Calculated properties

When Ti at the coincidence interface of Cu(111) with Ti(0001) (substituting on the most open Cu site, one solute atom per 0.66 nm², matched at 4:3 surface cells, rotated by 30°, Ti strained by -0.6% and -0.6%) is calculated with r²SCAN (remark: not checked against measurements; an idealized interface, with no sites tried inside the Ti), the segregation energy from a substitutional site in bulk Cu (negative if bound) is -0.11 eV.
We ran r²SCAN on S at the Σ11 (113)[1-10] symmetric tilt grain boundary in fcc Cu (most stable interstitial site, one solute atom per 0.85 nm²) (remark: this method missed its lab check) and found that its segregation energy from a substitutional site in bulk Cu (negative if bound) is 0.21 eV.
We ran r²SCAN on manganese at the coincidence-lattice interface of copper (111) with the nitrogen-terminated (0001) face of WC-type TaN (solute occupying the most compressed Cu site, one per 0.66 nm², surface cells matched 4:3, rotated by 30°, TaN strained -0.6% and -0.6%) (remark: not checked against measurements; an idealized interface, with no sites tried inside the TaN) and found that its segregation energy from a substitutional site in bulk Cu (negative if bound) is -0.21 eV.
We ran r²SCAN on Co at the Cu(111)/β-Si3N4(0001) coincidence interface (1 solute per 0.50 nm², 9:1 surface unit cell match, twist angle 0°, Si3N4 strain -0.3% and -0.3%) (remark: not checked against measurements; an idealized interface, with no sites tried inside the Si3N4) and found that its segregation energy from a substitutional site in bulk Cu (negative if bound) (most stable site) is -0.25 eV.
When S segregated to the coincidence interface between Cu(111) and Ru(0001) (0.72 nm² of interface per solute atom, supercell with 13:12 surface cells, rotation angle 16.1°, in-plane strains in Ru of -2.7% and -2.7%) is calculated with r²SCAN (remark: not checked against measurements; an idealized interface, with no sites tried inside the Ru), the segregation energy from a substitutional site in bulk Cu (negative if bound) (most stable site) is -0.60 eV.
When Ru segregant at the Ti-terminated Cu(111)/TiN(111) coincidence interface (1 solute per 0.66 nm², 4:3 surface unit cell match, twist angle 30°, TiN strain -2.4% and -2.4%) is calculated with r²SCAN (remark: not checked against measurements; an idealized interface, with no sites tried inside the TiN), the segregation energy from a substitutional site in bulk Cu (negative if bound) (most stable site) is -1.01 eV.
We ran GGA-PBEsol on Sn dopant at the coincident-lattice interphase boundary between Cu(111) and body-centred cubic Ta(110) (0.78 nm² of interface per solute atom, supercell with 14:10 surface cells, rotation angle 10.2°, in-plane strains in Ta of 3.1% and -2.7%) (remark: not checked against measurements; an idealized interface, with no sites tried inside the Ta) and found that its segregation energy from a substitutional site in bulk Cu (negative if bound) (most stable site) is -0.43 eV.
We ran GGA-PBEsol on Ti at the coincidence boundary between Cu (111) and hexagonal wurtzite AlN (000-1) terminated by N (1 solute per 0.72 nm², 13:9 surface unit cell match, twist angle 13.9°, AlN strain -2.2% and -2.2%) (remark: not checked against measurements; an idealized interface, with no sites tried inside the AlN) and found that its segregation energy from a substitutional site in bulk Cu (negative if bound) (most stable site) is -2.16 eV.